formula; case; theory; remark; ALD process window, max. temperature (50–400 °C scanned) [°C]
Ru growth on Ru(10-11) by thermal ALD with (2,3-dimethyl-1,3-butadiene)Ru(CO)3, O2 and H2 pulsed in that order; doses: 10 Pa for 2 s then 100 Pa for 10 s then 100 Pa for 10 s, with 5 s purges, dmbd: 2,3-dimethylbutadiene; a mean-field microkinetic model on RPBE//rev-vdW-DF2 (worse than guessing on published processes); "this model missed its lab check; the precursor already loosens a ligand as it lands; the model has no sink for the precursor's carbon, so any that stays limits growth; no sign that the precursor is stable; saturation is unsure, as dense layers rebuild the surface"; 400
Rh growth on Rh(211) by thermal ALD with (1,3-cyclohexadiene)(ethylcyclopentadienyl)rhodium followed by HCOOH; doses: 10 Pa for 2 s then 100 Pa for 10 s, with 5 s purges, chd: 1,3-cyclohexadiene; a mean-field microkinetic model on RPBE//rev-vdW-DF2 (worse than guessing on published processes); "this model missed its lab check; every site acts as a step edge in the model; the precursor already loosens a ligand as it lands; the model has no sink for the precursor's carbon, so any that stays limits growth; no sign that the precursor is stable; near this end, growth that counts as self-limited may still rise with the dose"; 400